First-principles data

Compound; Space group; System; Theory; Remark; Result
cubic ordered Mg0.5Zn0.5Ag; Fm-3m, no. 225; -; DFT-r2SCAN; not checked against measurements; resistivity–mean free path product, constant-λ approximation 8.82 ×10⁻¹⁶ Ω m²
B2 HfRu; Pm-3m, no. 221; r2SCAN-relaxed structure; DFT-HSE06; -; resistivity–mean free path product, constant-λ approximation 27.0 ×10⁻¹⁶ Ω m²
B33 ZrAl; -; relaxed using the r2SCAN functional, a the shortest axis and b the longest; DFT-HSE06; -; "ρ₀λ product along a (constant mean free path approximation) 7.31 ×10⁻¹⁶ Ω m²; ρ₀λ product along b (constant mean free path approximation) 23.3 ×10⁻¹⁶ Ω m²; resistivity–mean free path product for transport along c, constant-λ approximation 21.5 ×10⁻¹⁶ Ω m²; resistivity times electron mean free path (same λ for all states, from the directional mean of the conductivity) 13.3 ×10⁻¹⁶ Ω m²"
orthorhombic ZrCuSi; Pnma, no. 62; r2SCAN-optimized geometry with lattice parameters b < a < c; DFT-PBEsol; -; "ρ₀λ product along a (constant mean free path approximation) 13.7 ×10⁻¹⁶ Ω m²; ρ₀λ product along b (constant mean free path approximation) 24.7 ×10⁻¹⁶ Ω m²; resistivity–mean free path product for transport along c, constant-λ approximation 24.2 ×10⁻¹⁶ Ω m²; resistivity times electron mean free path (same λ for all states, from the directional mean of the conductivity) 19.3 ×10⁻¹⁶ Ω m²"
orthorhombic La4Al5Br2; Cmmm, no. 65; crystal structure from r2SCAN, cell edges c, a, b in order of increasing length; DFT-HSE06; -; "ρ₀λ product along a (constant mean free path approximation) 76.6 ×10⁻¹⁶ Ω m²; ρ₀λ product along b (constant mean free path approximation) 66.0 ×10⁻¹⁶ Ω m²; resistivity–mean free path product for transport along c, constant-λ approximation 36.0 ×10⁻¹⁶ Ω m²; resistivity times electron mean free path (same λ for all states, from the directional mean of the conductivity) 53.6 ×10⁻¹⁶ Ω m²"
hexagonal SrIn2; P6_3/mmc, no. 194; r2SCAN-relaxed structure; DFT-HSE06; -; "ρ₀λ product along a (constant mean free path approximation) 90.7 ×10⁻¹⁶ Ω m²; resistivity–mean free path product for transport along c, constant-λ approximation 213 ×10⁻¹⁶ Ω m²; resistivity times electron mean free path (same λ for all states, from the directional mean of the conductivity) 112 ×10⁻¹⁶ Ω m²"
rhombohedral Lu3Pd4; R-3, no. 148; r2SCAN-relaxed structure; LAK; -; "ρ₀λ product along a (constant mean free path approximation) 21.8 ×10⁻¹⁶ Ω m²; resistivity–mean free path product for transport along c, constant-λ approximation 23.7 ×10⁻¹⁶ Ω m²; resistivity times electron mean free path (same λ for all states, from the directional mean of the conductivity) 22.4 ×10⁻¹⁶ Ω m²"
tetragonal Cu3AsSe4; I-42m, no. 121; r2SCAN-relaxed structure; DFT-PBEsol; -; "ρ₀λ product along a (constant mean free path approximation) 36.1 ×10⁻¹⁶ Ω m²; resistivity–mean free path product for transport along c, constant-λ approximation 45.2 ×10⁻¹⁶ Ω m²; resistivity times electron mean free path (same λ for all states, from the directional mean of the conductivity) 38.7 ×10⁻¹⁶ Ω m²"
B2 ScIr; -; r2SCAN-relaxed structure; LAK; -; resistivity–mean free path product, constant-λ approximation 37.7 ×10⁻¹⁶ Ω m²
tetragonal SrMgIn3; I-4m2, no. 119; r2SCAN-relaxed structure; DFT-HSE06; -; "ρ₀λ product along a (constant mean free path approximation) 20.4 ×10⁻¹⁶ Ω m²; resistivity–mean free path product for transport along c, constant-λ approximation 49.3 ×10⁻¹⁶ Ω m²; resistivity times electron mean free path (same λ for all states, from the directional mean of the conductivity) 25.3 ×10⁻¹⁶ Ω m²"
triclinic Rh3Ga5; P-1, no. 2; relaxed using the r2SCAN functional, a the shortest axis and c the longest; LAK; -; resistivity times electron mean free path (same λ for all states, from the directional mean of the conductivity) 51.2 ×10⁻¹⁶ Ω m²
B2 MgAg; Pm-3m; r2SCAN structure; LAK; -; resistivity–mean free path product, constant-λ approximation 9.23 ×10⁻¹⁶ Ω m²
antiperovskite Ti3InC; Pm-3m, no. 221; r2SCAN-relaxed structure; r²SCAN + SOC; -; resistivity–mean free path product, constant-λ approximation 16.6 ×10⁻¹⁶ Ω m²
orthorhombic ZrAs2; Pnma, no. 62; r2SCAN-optimized geometry with lattice parameters b < a < c; LAK; -; "ρ₀λ product along a (constant mean free path approximation) 48.2 ×10⁻¹⁶ Ω m²; ρ₀λ product along b (constant mean free path approximation) 67.4 ×10⁻¹⁶ Ω m²; resistivity–mean free path product for transport along c, constant-λ approximation 149 ×10⁻¹⁶ Ω m²; resistivity times electron mean free path (same λ for all states, from the directional mean of the conductivity) 70.9 ×10⁻¹⁶ Ω m²"
CaNiN; P42/mmc; -; r²SCAN + SOC; not checked against measurements; "ρ₀λ product along a (constant mean free path approximation) 9.45 ×10⁻¹⁶ Ω m²; resistivity–mean free path product for transport along c, constant-λ approximation 360 ×10⁻¹⁶ Ω m²; direction-averaged ρ₀λ product (constant mean free path approximation) 14.0 ×10⁻¹⁶ Ω m²"
orthorhombic Lu3Os; Pnma, no. 62; crystal structure from r2SCAN, cell edges c, a, b in order of increasing length; DFT-r2SCAN; -; "ρ₀λ product along a (constant mean free path approximation) 38.2 ×10⁻¹⁶ Ω m²; ρ₀λ product along b (constant mean free path approximation) 29.3 ×10⁻¹⁶ Ω m²; resistivity–mean free path product for transport along c, constant-λ approximation 34.5 ×10⁻¹⁶ Ω m²; resistivity times electron mean free path (same λ for all states, from the directional mean of the conductivity) 33.6 ×10⁻¹⁶ Ω m²"
orthorhombic AuSn2; Pbca, no. 61; relaxed using the r2SCAN functional, a the shortest axis and c the longest; LAK; -; "ρ₀λ product along a (constant mean free path approximation) 25.8 ×10⁻¹⁶ Ω m²; ρ₀λ product along b (constant mean free path approximation) 27.6 ×10⁻¹⁶ Ω m²; resistivity–mean free path product for transport along c, constant-λ approximation 37.9 ×10⁻¹⁶ Ω m²; resistivity times electron mean free path (same λ for all states, from the directional mean of the conductivity) 29.6 ×10⁻¹⁶ Ω m²"
orthorhombic LuCoGe2; Cmcm, no. 63; relaxed using the r2SCAN functional, a the shortest axis and b the longest; DFT-HSE06; -; "ρ₀λ product along a (constant mean free path approximation) 11.5 ×10⁻¹⁶ Ω m²; ρ₀λ product along b (constant mean free path approximation) 39.4 ×10⁻¹⁶ Ω m²; resistivity–mean free path product for transport along c, constant-λ approximation 8.91 ×10⁻¹⁶ Ω m²; resistivity times electron mean free path (same λ for all states, from the directional mean of the conductivity) 13.4 ×10⁻¹⁶ Ω m²"
orthorhombic PtSi; Pnma; -; DFT-r2SCAN; "not checked against measurements; the phonons aren't converged; the lattice has imaginary phonons at 295 K in one or more functionals"; "ρ₀λ product along a (constant mean free path approximation) 15.3 ×10⁻¹⁶ Ω m²; ρ₀λ product along b (constant mean free path approximation) 17.2 ×10⁻¹⁶ Ω m²; resistivity–mean free path product for transport along c, constant-λ approximation 18.7 ×10⁻¹⁶ Ω m²; direction-averaged ρ₀λ product (constant mean free path approximation) 16.9 ×10⁻¹⁶ Ω m²"
L10 PdCd; -; r2SCAN-relaxed structure; DFT-r2SCAN; -; "ρ₀λ product along a (constant mean free path approximation) 14.6 ×10⁻¹⁶ Ω m²; resistivity–mean free path product for transport along c, constant-λ approximation 8.53 ×10⁻¹⁶ Ω m²; resistivity times electron mean free path (same λ for all states, from the directional mean of the conductivity) 11.8 ×10⁻¹⁶ Ω m²"
tetragonal Pt5TlP; P4/mmm, no. 123; r2SCAN-relaxed structure; DFT-r2SCAN; -; "ρ₀λ product along a (constant mean free path approximation) 30.4 ×10⁻¹⁶ Ω m²; resistivity–mean free path product for transport along c, constant-λ approximation 20.9 ×10⁻¹⁶ Ω m²; resistivity times electron mean free path (same λ for all states, from the directional mean of the conductivity) 26.4 ×10⁻¹⁶ Ω m²"
tetragonal Cu2As; P4/nmm, no. 129; -; DFT-r2SCAN; not checked against measurements; "ρ₀λ product along a (constant mean free path approximation) 9.37 ×10⁻¹⁶ Ω m²; resistivity–mean free path product for transport along c, constant-λ approximation 13.2 ×10⁻¹⁶ Ω m²; direction-averaged ρ₀λ product (constant mean free path approximation) 10.4 ×10⁻¹⁶ Ω m²"
alpha-Rh2As; -; -; DFT-PBEsol; not checked against measurements; resistivity–mean free path product, constant-λ approximation 10.2 ×10⁻¹⁶ Ω m²
Nb2CS MAX phase; -; r2SCAN-relaxed structure; LAK; -; "ρ₀λ product along a (constant mean free path approximation) 9.18 ×10⁻¹⁶ Ω m²; resistivity–mean free path product for transport along c, constant-λ approximation 32.1 ×10⁻¹⁶ Ω m²; resistivity times electron mean free path (same λ for all states, from the directional mean of the conductivity) 12.0 ×10⁻¹⁶ Ω m²"